First-principles data

When the (112̄0) facet of ZnHgSeTe in P3m1 (8.6 Å film) is calculated with r²SCAN, the average nearest-neighbor distance ⟨d_NN⟩ is 2.514 Å, the geometric slab thickness excluding atomic radii is 6.881 Å and the minimum distance between any two atoms is 2.374 Å. We ran GGA-PBEsol on the (110) facet of VGaS₄ in Cmcm (16.9 Å film) and found that its average nearest-neighbor distance ⟨d_NN⟩ is 2.158 Å, its geometric slab thickness excluding atomic radii is 15.57 Å and its minimum distance between any two atoms is 2.041 Å.